{"compound": "AlN(10-10) with every surface Al capped by one NH2 and every surface N by one H", "system": "reaction NH2* + H2O2 → OOH* + NH3 (surface group's replacement), 0.93 nm² surface cell", "method": "RPBE//r2SCAN+rVV10", "remark": "not checked against measurements; includes a rearrangement after desorption; other bonds change too", "ΔE_des (gaseous product) [eV]": -1.47}
{"compound": "amorphous SiO2 with an OH coverage of 4.1 nm⁻²", "system": "etch step (*O)3SiF + HF(g) + HF(g) → (*O)2SiF2 + *OH + HF(g) (HF breaking the Si-O back bond, with a second HF as the proton's relay), Si site with initial d(Si–F) = 1.59 Å and d(Si–O) = 1.60, 1.62, 1.63 Å, 1.45 nm² supercell", "method": "ωB97M-V//r2SCAN+rVV10", "remark": "not checked against measurements; a better way to the gas may need less; one patch of a glass that a learned potential made; one site of one small amorphous model; the reference surface relaxed to a lower form; the surface is metastable, as it has a lower form", "E_des(product) [eV]": 0.40}
{"compound": "(2×1) Ge(100) with one hydrogen atom chemisorbed on each atom of the surface dimers", "system": "etch step (*Ge)2(*GeH)Ge• + Cl2(g) → (*Ge)2(*GeH)GeCl + Cl(g) (the dangling bond taking Cl from Cl2), 1.28 nm² supercell", "method": "rev-vdW-DF2//r2SCAN+rVV10", "remark": "not checked against measurements; other bonds change too", "E_des of the gaseous product [eV]": 1.78}
{"compound": "GaN(10-10) with each surface Ga terminated by one F and each surface N by one H", "system": "etch step *Ga + *NH2 + HF(g) → *Ga-F + NH3(g) (HF turning NH2 into NH3; once the site has reacted with 1 HF), 0.99 nm² supercell", "method": "rev-vdW-DF2//r2SCAN+rVV10", "remark": "not checked against measurements; a better way to the gas may need less; includes a rearrangement after desorption", "E_des of the gaseous product [eV]": 0.52}
{"compound": "β-Si3N4(0001) with OH and NH coverages of 6.0 and 6.0 nm⁻²", "system": "etch step (*N)2Si(OH)2 + H2O(g) + H2O(g) → (*N)Si(OH)3 + *NH + H2O(g) (H2O breaking the Si-N back bond, with a second H2O as the proton's relay; once the site has reacted with 1 H2O; the site also has a dative bond to *NH2), 1.50 nm² supercell", "method": "rev-vdW-DF2//r2SCAN+rVV10", "remark": "not checked against measurements; a better way to the gas may need less; includes the relief of any strain from the step before; the surface is metastable, as it has a lower form", "E_des of the gaseous product [eV]": 0.42}
{"compound": "clean GaSb(110) surface", "system": "etch step *Ga + *SbH2 + HCl(g) → *Ga-Cl + SbH3(g) (HCl turning SbH2 into SbH3; once the site has reacted with 2 HCl), 1.58 nm² supercell", "method": "HSE06-D3(BJ)//r2SCAN+rVV10", "remark": "not checked against measurements; a better way to the gas may need less", "E_des of the gaseous product [eV]": 1.14}